DFT results

When NiRhGe(112) (space group Pnma, No. 62) (spin-restricted) is calculated with r2SCAN+rVV10, the workfunction is 4.90 eV.
We ran DFT-r2SCAN on C14 TaCr$_2$(10$\bar{1}$0) (spin-restricted) and found that its workfunction is 4.12 eV.
We ran r2SCAN+rVV10 on Hg$_8$Bi(01$\bar{1}$) (space group P$\bar{1}$, No. 2) and found that its workfunction is 4.29 eV.
We ran DFT-r2SCAN on Hf$_2$Hg(001) (space group I4/mmm, No. 139) and found that its workfunction is 4.07 eV.
When ZrTa$_3$C$_4$(100) (space group I4/mmm, No. 139) is calculated with DFT-r2SCAN, the workfunction is 3.32 eV.
We ran DFT-r2SCAN on Ca$_2$Zn$_3$Al$_6$(10$\bar{1}$1) (space group P$\bar{6}$2m, No. 189) and found that its workfunction is 3.63 eV.
When Mg$_5$Rh$_6$Ge(001) (space group Immm, No. 71) is calculated with DFT-r2SCAN, the workfunction is 4.19 eV.
We ran r2SCAN+rVV10 on Ca$_5$Au$_2$(111) (space group C2/c, No. 15) and found that its workfunction is 2.78 eV.